{"formula": "RbTbTe2", "sg": "R-3m", "xc": "r2SCAN+rVV10", "remark": "4f levels left out", "computed least direct gap [eV]": 2.46, "computed band gap with spin-orbit coupling [eV]": 1.26, "computed least direct gap with spin-orbit coupling [eV]": 2.14}
{"formula": "RbHgF₄", "sg": "C2/c, monoclinic", "xc": "hybrid DFT (HSE06)", "computed least direct gap [eV]": 2.32, "computed band gap with spin-orbit coupling [eV]": 2.28}